First-principles data

1. an extra O atom in amorphous Ni50Ta50, mean over cells, without zero-point energy: PBEsol on rescaled r²SCAN geometries (remark: not checked against measurements; for H in metallic glasses such barriers are mostly above the measured ones; a learned potential made the glass) permeation activation energy (per atom, referenced to gas-phase triplet O2) -1.88 eV
2. rutile (titanium dioxide), titanium vacancy (V_Ti), total magnetization (μB): 1 for q = -1, 0 for q = -2, metastable minimum for q = -2: r²SCAN (remark: one charge is never the lowest (negative U); depends on the cell's size; the host also self-traps holes; such energies were too low in their lab check) vertical photoionisation energy for hole release from charge state -1 2.17 eV
3. silicon (100) (clean p(2×2) buckled-dimer starting surface, added chlorine coverage 10.2 nm⁻²), one impact of a neutral 5 eV H atom, polar angle 0°, aim 0.1 Å from highest Si, trajectory clearing Cl at 1.0 Å above the top by 1.85 Å and Si at the top by 0.10 Å, T_slab = 0 K, depth origin at the host's highest atom, positive downward: r²SCAN molecular dynamics (remark: one trajectory, not a mean) nearest-neighbor distance of the projectile at t = 13.1 fs 1.98 Å, nearest-neighbor distance of the projectile at t = 15.3 fs 2.44 Å, nearest-neighbor distance of the projectile at t = 17.5 fs 2.90 Å
4. α-cristobalite SiO2 (101) with a trimethylsiloxy grafting density of 2.4 nm⁻² and a surface OH density of 2.4 nm⁻², C atom (in a molecule with no bond to the surface; bonded to 2 H and 2 C; one of 2 alike) of intact adsorbed butanal, at a coverage of 0.61/nm²: HSE06 ΔSCF on r²SCAN+rVV10 geometries (remark: not checked against measurements; one of several forms of this termination; at best metastable, as a reacted form is lower) core-level C 1s binding-energy shift (relative to C bonded to 2 H and 2 C in gaseous butanal, a mean over 2 such atoms) -0.90 eV
5. first transition state in the aqueous cleavage of the Si-N bond of SiF2-NH in the ring SiF2NH(SiH2NH) (a cluster model of silicon nitride) by HF with H3O⁺, 3 further explicit waters, etchant at 1 mol/L, its parts already together, associative path; at this point: Si-F forms and H transfer: ωB97M-V/SMD//B3LYP-D4 Wiberg bond index of the Si–N bond to the leaving group 0.81, partial charge on the central Si from IAO population analysis 1.98 e, intrinsic atomic orbital (IAO) charge of the departing nitrogen -1.20 e, Si-F Wiberg bond order (forming bond) 0.13
6. amorphous phase of GeO2, reaction Ge-O + HCl → Ge-Cl + H-O of one molecule with one Ge-O bond, product of attack on a representative 1.75 Å Ge–O bond, attacked Ge initially coordinated by 4 O, leaving O by 2 Ge at 126° to that bond: r²SCAN+rVV10 (remark: a learned potential made the glass) Ge(attacked)–O(leaving) distance 3.14 Å, d(Ge–Cl) between the attacked atom and the Cl from the molecule 2.13 Å, Cl(molecule)–H(transferred) distance 3.22 Å, interatomic distance between the departing O and the migrating H 0.97 Å
7. a free-standing (110) film of 6 cation layers cut from rutile (P42/mnm) TiO2, 2×1 cell, bare, doped with 1 Be for Ti and 1 O vacancy per 38 Å² cell, dopants in the outermost cation layer: r²SCAN+rVV10 (remark: not checked against measurements) solution energy (taking up wurtzite BeO and giving off rutile TiO2) 1.351 eV per Be, vacuum-level offset of the doped film minus that of the undoped film (dopant-side face relative to the opposite face) 0.10 eV
8. reaction AlH2(EtCp)* → AlH2* + (EtCp)* on Al-terminated NiAl(100): optB88-vdW//rev-vdW-DF2 (remark: this method puts whole depositions too far uphill; an adsorbate's ring lies on the surface, and has nearly left its metal) Δ_rE for separately adsorbed species -0.56 eV